Calculated properties

HSE06 on r²SCAN+rVV10 geometries run on polar orthorhombic (Pca21) ZrO2 with Ga on 12.5% of the cation sites and compensating vacancies on 3.12% of the O sites, stress-free, one quasi-random Zr28Ga4O62 cell, uniform polarization reversal through the tetragonal structure (remark: not checked against measurements; the polar phase is strongly distorted; the reversed state isn't stable) finished: barrier to reach the tetragonal phase = 4.2 meV per formula unit
r²SCAN+rVV10 run on wurtzite AlN with B on 8.33% of the cation sites, with the dopants filling whole columns along c, stress-free, Al44B4N48 cell finished: volume per cation site = 19.89 Å³, c/a ratio = 1.599, mean internal parameter u = 0.3819
r²SCAN+rVV10//rev-vdW-DF2 run on the reaction NH3* → NH2* + H* on Ru(0001) precovered with 1.3 dmbd per nm², 1.59 nm² cell, dmbd: 2,3-dimethylbutadiene (remark: the same calculation in rev-vdW-DF2 missed its lab check on clean surfaces' barriers) finished: activation barrier from the adsorbed reactant = 1.23 eV, reverse activation barrier from the separately adsorbed products = 1.49 eV
LAK on r²SCAN geometries run on In2O3 in the amorphous phase, O atom (bonded to 4 In; 2.93 Å from the defect) at interstitial H (charge -1; as H on metal; nearest metals In at 2.0 Å, In at 2.0 Å, In at 2.6 Å, In at 2.8 Å and In at 3.4 Å) (remark: such values missed their lab check; a learned potential made the glass; usually not the lowest form at this charge) finished: quadrupole coupling C_Q of ¹⁷O = -2.28 MHz
PBE0-D3(BJ) run on the gas-phase reaction SnCl3(NEt2) → SnHCl3 + EtN=CHMe (remark: not checked against measurements) finished: reaction enthalpy at 298 K = 90.2 kJ/mol, reaction entropy at 298 K and 1 bar = 180 J/(mol K)
DD-r²SCAN run on monoclinic zirconium(IV) oxide in P21/c, lithium at the zirconium position, total magnetic moment 1 μB for q = 0 and 0 μB for q = -1 (remark: such values missed their lab check) finished: relaxation energy (charge 0, from the geometry of charge -1) = 1.49 eV, Huang Rhys factor (charge 0, from the geometry of charge -1) = 37, effective phonon energy (charge 0, along the 0/-1 configuration coordinate) = 36 meV, relaxation energy (charge -1, from the geometry of charge 0) = 1.63 eV, Huang Rhys factor (charge -1, from the geometry of charge 0) = 40, effective phonon energy (charge -1, along the 0/-1 configuration coordinate) = 37 meV
PBE0-D3(BJ)/SMD//B3LYP-D4 with no outer waters run on aqueous conversion of [Ti(HCO3)(OH)3(H2O)2] (distorted octahedral, singlet, ligand bound by 1 O, protonated at O) to [TiO(HCO3)(OH)(H2O)2] (square pyramidal, singlet, ligand bound by 1 O, protonated at O), balanced by liquid water; ligand, in any protonation state: carbonate (remark: not checked against measurements) finished: standard Gibbs energy change at 25 °C = 8.2 kJ/mol
one-shot HSE06 on r²SCAN+rVV10 orbitals and geometries run on free-standing (110) slab of monoclinic (P21/c) HfO2 with 8 cation layers, surface loading of 3 H2O for every 38 Å² of each face (remark: not checked against measurements) finished: energy relative to the bulk monoclinic (P21/c) phase and free H2O at 0 K = -63.8 meV per cation
r²SCAN-D4//ωB97X-D3(BJ) run on gas-phase DEA channel TiF4(OH2) + e⁻ → TiF4⁻ + H2O (remark: not checked against measurements) finished: thermochemical threshold energy at 0 K = -0.65 eV
rev-vdW-DF2//r²SCAN+rVV10 run on W (110), bare, reaction Mo(CO)6 → Mo(CO)5* + CO* at a full inhibitor layer of butyltrihydroxysilane (bound by Si(nBu)(OH)3 → SiC4H11O3* + ½ H2; 5.4 per nm²), less one molecule per cell,, 1.48 nm² surface unit cell (remark: not checked against measurements; other bonds change too; the inhibitors move aside, over an unknown barrier; the reference layer relaxed to a lower form) finished: reaction energy (from the separated reactants to the adsorbed products) = 1.08 eV
PBEsol run on GaN(0001), with OH on three in four of the top Ga atoms and H2O on the rest, band of the O-H stretch of weakly hydrogen-bonded OH bonded to Ga (5 modes per cell), 1.0 nm² cell (remark: the slab has an unscreened polarization field) finished: mean length of the stretching bonds = 0.985 Å
PBEsol on rescaled r²SCAN geometries run on WSi2 in I4/mmm, free-standing 1.06 nm diameter [100] nanowire, 21 atoms per repeat, as W7Si14 (remark: this method missed its lab check on elements' work functions) finished: work function = 4.81 eV
ωB97M-V//ωB97X-D3(BJ) run on reactant complex of the gas-phase oxidative addition Rh(acac) + SiH2Cl2 → Rh(SiH2Cl)(acac)Cl, triplet; acac: acetylacetonate (remark: not checked against measurements; a ground state's spin is unsure) finished: enthalpy at 298 K relative to the separated reactants = -112.7 kJ/mol
ωB97M-V//r²SCAN+rVV10 run on amorphous SiO2 with 4.1 OH per nm², reaction O-H* + SiMe3(NMe2) → O-SiMe2(NMe2)* + CH4 (first ligand exchange), 1.45 nm² cell (remark: not checked against measurements; one patch of a glass that a learned potential made) finished: adsorption energy before reaction (negative if bound) = -1.08 eV, reaction energy (from the separated reactants to the separated products) = -1.89 eV, reaction energy (from the separated reactants to the separated products, at the best site found) = -2.13 eV, reaction energy (from the separated reactants to the adsorbed products, before desorption) = -2.11 eV, desorption energy of the gaseous product = 0.22 eV
LAK on r²SCAN geometries run on reduced-density amorphous InGaZnO4 (ρ = 5.24 g cm⁻³), O atom (bonded to 2 In and 1 Zn; to 2 In and 2 Zn without the defect; 3.02 Å from the defect) at an O vacancy holding two H (charge 0; as two H on metals; the missing O was bonded to 2 Ga and 2 Zn; nearest metals Ga at 1.8 Å, Zn at 2.1 Å, Ga at 2.7 Å, Zn at 2.7 Å and Zn at 3.6 Å) (remark: such values missed their lab check; a learned potential made the glass; includes a lasting rearrangement of the glass) finished: quadrupole coupling C_Q of ¹⁷O = 5.52 MHz
HISS run on interfacial Si dangling bond (O₂Si back-bonds) at the Si(111)/SiO2 interface, 1.4 Å into the amorphous SiO2 from interface 1, total charge +1, reaction: Si-H + H on an anion → bare Si + H2 (remark: one path at one site in one model; the reactants have a lower arrangement; the same calculation in HSE06 missed its lab check) finished: forward barrier = 0.89 eV, reaction energy (final less initial state) = 0.25 eV